Computed values

Formula	System	Functional	Remark	Desorption energy of the gaseous product [eV]
α-cristobalite SiO$_2$(101) with 4.9 single Si-OH groups per nm²	reaction O-MoCl4* + HCOOH → O-MoCl3(O2CH)* + HCl (co-reactant's ligand exchange; following O-H* + MoCl5 → O-MoCl4* + HCl; the grafted Mo is bonded to one O of the surface), slab model with a 1.63 nm² lateral cell	rev-vdW-DF2//r2SCAN+rVV10	not checked against measurements; includes a rearrangement after desorption	0.04
Si(100)-(2×1):H with one H on each dimer atom	etch step (*Si)SiF3 + HCl(g) → *SiH + SiClF3(g) (HCl breaking the last Si-Si back bond; once the site has reacted with 2 HF), periodic surface cell, 1.18 nm² in area	ωB97M-V//r2SCAN+rVV10 with a CCSD(T) cluster correction	not checked against measurements; a better way to the gas may need less; other bonds change too; the product probably lies well above its usual form	0.38